hydroxylated anatase TiO2(001), with 4.7 terminal OH per nm², surface Ti atom (bonded to 5 O, and to N of the adsorbate; 1.6 Å below the adsorbate-free surface's top heavy atom) beside intact adsorbed 1,2,4-triazole, coverage 0.78 per nm² | r2SCAN ΔSCF on r2SCAN+rVV10 geometries (remark: the real surface's full reconstruction is left out; less sure for a transition metal in a compound) | ΔBE(Ti 2p3/2) vs. the substrate peak 0.03 eV | Ti 2p3/2 CLS in the initial-state approximation, relative to the substrate peak -0.08 eV | final-state contribution to the Ti 2p3/2 core-level shift relative to the substrate peak 0.11 eV
pristine TiN (100) facet, surface Ti atom (bonded to 5 N, and to Br of the adsorbate; 0.1 Å above the adsorbate-free surface's top heavy atom; one of 2 alike) beside reacted Br2 (split into 2 × Br (on Ti)), surface coverage 0.86 nm⁻² | RPBE ΔSCF on r2SCAN+rVV10 geometries (remark: its lab check passed, but had no case like this; other products may be lower) | ΔBE(Ti 2p3/2) vs. the substrate peak 0.40 eV
bare C54-TiSi2(001), surface Ti atom (bonded to 7 Si, and to N of the adsorbate; 0.2 Å above the adsorbate-free surface's top heavy atom) beside reacted HfCp(NMe2)3 (split into C6H18HfN3 (on Si and Ti) and C5H5 (on Ti)), coverage 0.64 per nm² | RPBE ΔSCF on r2SCAN+rVV10 geometries (remark: its lab check passed, but had no case like this; the thin slab distorts; the surface is metastable, as it has a lower form; other products may be lower) | ΔBE(Ti 2p3/2) vs. the substrate peak 0.64 eV